Mo3SnS7Te (P3m1), Sb substituting for Mo (site 1 of 3), 8.33% Sb by r²SCAN → N(E) within ~0.4 eV of E_F 0.128 states/eV per atom
NiRu₂Si₂ (nickel ruthenium silicide) (Pmma) by PBEsol → mean atomic volume 13.5 Å3/atom
molybdenum triboride (R3̄m), C_B center, 1 of 24 replaced by r²SCAN → N(E) within ~0.4 eV of E_F 0.155 states/eV per atom
SnC₇ (tin carbide) (P4̄3m) by r2SCAN-L (remark: doubtful) → effective mass of electrons 0.51 m₀